Formula  System  Method  Remark  Initial-state contribution to the O 1s binding energy shift from the average over O atoms in the defect-free film [eV]  Initial-state O 1s core-level shift (CLS) from the same atom's binding energy in the pristine structure [eV]
amorphous indium gallium zinc oxide with an atomic ratio of In:Ga:Zn = 3:2:1  O atom (bonded to 1 In, 1 Ga and 1 Zn; 2.88 Å from the defect) at interstitial H (charge +1; as a hydroxyl; nearest metals Ga at 2.5 Å, In at 2.7 Å, Zn at 2.8 Å, Ga at 3.1 Å and In at 3.1 Å)  r2SCAN  not checked against measurements; a learned potential made the glass; includes a lasting rearrangement of the glass; without the cell's charged background, about 0.2 eV higher per unit of positive charge; with the core hole its sign may differ  0.01  0.21
amorphous indium gallium zinc oxide with an atomic ratio of In:Ga:Zn = 4:1:1  O atom (bonded to 3 In; to 4 In without the defect; 2.93 Å from the defect) at an O vacancy with one H 3.2 Å away (charge -1; as H on metal; the missing O was bonded to 2 In, 1 Ga and 1 Zn; the metals nearest to the vacant site are Ga at 1.5 Å, In at 1.9 Å, In at 2.1 Å, Ga at 3.7 Å and In at 3.8 Å)  r2SCAN  not checked against measurements; a learned potential made the glass; it may ionize in a larger cell; metals trap two of the electrons, and in HSE06 such forms are almost never as stable as charge +1; includes a lasting rearrangement of the glass; without the cell's charged background, about 0.2 eV higher per unit of positive charge; with the core hole its sign may differ  0.35  -0.02
indium zinc oxide (amorphous, 2 In per 1 Zn)  O atom (bonded to 3 In; 2.11 Å from the defect) at interstitial H (charge -1; as a hydroxyl; nearest metals Zn at 2.4 Å, Zn at 2.7 Å, Zn at 2.7 Å, In at 2.8 Å and In at 2.9 Å)  r2SCAN  not checked against measurements; a learned potential made the glass; it may ionize in a larger cell; metals trap two of the electrons, and in HSE06 such forms are almost never as stable as charge +1; includes a lasting rearrangement of the glass; without the cell's charged background, about 0.2 eV higher per unit of positive charge; with the core hole its sign may differ  -0.36  0.10
gallium zinc oxide (amorphous, 5 Ga per 1 Zn)  O atom (bonded to 3 Ga; 3.23 Å from the defect) at an O vacancy holding one H (charge -1; as H on metal; the missing O was bonded to 2 Ga and 2 Zn; nearest metals Zn at 1.6 Å, Ga at 1.8 Å, Ga at 2.1 Å, Zn at 2.2 Å and Ga at 3.2 Å)  r2SCAN  not checked against measurements; a learned potential made the glass; metals trap two of the electrons; without the cell's charged background, about 0.2 eV higher per unit of positive charge; with the core hole its sign may differ  -0.28  -0.19
amorphous indium gallium zinc oxide with an atomic ratio of In:Ga:Zn = 1:2:1  O atom (bonded to 2 Ga and 1 Zn; 2.53 Å from the defect) at an O vacancy (charge 0; the missing O was bonded to 1 In and 2 Ga; nearest metals Ga at 1.5 Å, Ga at 1.8 Å, In at 2.9 Å, In at 2.9 Å and Zn at 3.2 Å)  r2SCAN  not checked against measurements; a learned potential made the glass; with the core hole its sign may differ  0.04  0.04
amorphous In-Ga-Zn oxide (In:Ga:Zn = 3:1:1)  O atom (bonded to 2 In, 1 Ga and 1 Zn; to 1 In, 1 Ga and 1 Zn without the defect; 2.83 Å from the defect) at an O vacancy holding one H (charge -1; as H on metal; the missing O was bonded to 2 In and 2 Zn; nearest metals Zn at 1.7 Å, In at 2.2 Å, Zn at 2.3 Å, In at 2.6 Å and Zn at 3.7 Å)  r2SCAN  not checked against measurements; a learned potential made the glass; it may ionize in a larger cell; metals trap two of the electrons, and in HSE06 such forms are almost never as stable as charge +1; without the cell's charged background, about 0.2 eV higher per unit of positive charge; with the core hole its sign may differ  0.60  0.60
low-density non-crystalline InGaZnO4 (mass density 5.53 g/cm³)  O atom (bonded to 1 In and 2 Ga; 2.78 Å from the defect) at an O vacancy holding two H (charge 0; as two H on metals; the missing O was bonded to 3 In and 1 Ga; nearest metals Ga at 1.9 Å, In at 2.3 Å, In at 2.4 Å, In at 2.8 Å and Zn at 3.3 Å)  r2SCAN  not checked against measurements; a learned potential made the glass; includes a lasting rearrangement of the glass; with the core hole its sign may differ  0.45  -0.15
amorphous In-Ga-Zn oxide (In:Ga:Zn = 10:1:1)  O atom (bonded to 3 In and 1 Zn; 3.80 Å from the defect) at interstitial H (charge -1; as a hydroxyl; nearest metals In at 2.7 Å, In at 2.8 Å, Zn at 2.9 Å, In at 3.2 Å and In at 3.3 Å)  r2SCAN  not checked against measurements; a learned potential made the glass; it may ionize in a larger cell; metals trap two of the electrons, and in HSE06 such forms are almost never as stable as charge +1; without the cell's charged background, about 0.2 eV higher per unit of positive charge; with the core hole its sign may differ  0.19  -0.11